* alpha-quartz SiO2 (P3221), Zr on Si's site next to interstitial O, charge -2, atom: O with 1 Si at 1.71 Å and 1 Zr at 1.96 Å, part of the defect: r2SCAN ΔSCF (remark: such values missed their lab check) O 1s XPS chemical shift relative to the defect-free host -4.74 eV, O 1s initial-state CLS vs. defect-free bulk -3.81 eV, screening contribution to the O 1s binding-energy shift with respect to the pristine crystal -0.93 eV
* amorphous InGaZnO4 (cooled at 3 K/ps), O atom (neighbours Ga at 1.91 Å (which has 5 O), In at 2.07 Å (5 O), In at 2.12 Å (5 O); 2.42 Å from the defect) at an O vacancy (charge +2; the missing O was bonded to 3 In and 1 Zn; nearest metals In at 2.2 Å, In at 2.3 Å, In at 2.6 Å, Zn at 2.7 Å and Ga at 3.1 Å): LAK ΔSCF on r2SCAN geometries (remark: not checked against measurements; a learned potential made the glass; without the cell's charged background, about 0.2 eV higher per unit of positive charge) E$_B$(O 1s) − ⟨E$_B$(O 1s, defect-free film)⟩ 0.12 eV
* SiO$_2$/Si(001) stack (structure 2), O atom (bonded to 2 Si at 1.62 to 1.67 Å with an angle of 119°; 1.4 Å from the defect's centre; 1.3 Å into the Si from the interface) at a regular Si-Si bond with added H and NH2 (charge 0; 0.4 Å into the Si from the interface) in a stack: PBEsol ΔSCF on HSE06 geometries (remark: atoms' shifts narrowly missed their lab check; one small model of the interface; includes this model's interface dipole) O 1s binding energy shift relative to the average inside the defect-free amorphous SiO$_2$ -1.60 eV, ΔE$_{init}$(O 1s) relative to the mean binding energy inside defect-free a-SiO$_2$ -0.24 eV, final-state term in ΔE$_B$(O 1s), taking the interior mean of the defect-free amorphous SiO$_2$ as zero -1.36 eV